DFT results

Crystal & Symmetry & Functional & Remark & Net moment [μB/atom] \\
\hline
Mo₃TiB₈ & P6̄m2 & DFT (r2SCAN) & - & 0.0 \\
FeMoF7 & Imma & r2SCAN+U & - & 0.0 \\
NbY₂S₅ & P1 & r2SCAN+rVV10 & the magnetic order is undecided & 0.0 \\
La3O4F & Cmcm & DFT (r2SCAN) & - & 0.0 \\
CoV₂Hf & P3m1 & DFT (r2SCAN) & - & 0.0 \\
Zn₂KPo₂ & I4/mmm & DFT (r2SCAN) & - & 0.0 \\
Ir2O3 & Imma & DFT (r2SCAN) & - & 0.0 \\
NbLaO₃ & Pnma & DFT (r2SCAN) & - & 0.0 \\